Computed values

OZn, F_{i}, net charge -1 e by HSE06 => radial distance R of the 3 nearest Zn atoms from F 2.03 angstrom, harmonic fluorine–zinc stretch constant for the 3 closest zinc atoms 4.8 eV/Å², radial distance R of the 3 nearest O atoms from F 2.38 angstrom, harmonic fluorine–oxygen stretch constant for the 3 closest oxygen atoms 5.3 eV/Å², F–O distance (4th to 6th nearest O atoms) 2.51 angstrom, k_stretch(F–O) for the 4th–6th nearest O 3.9 eV/Å²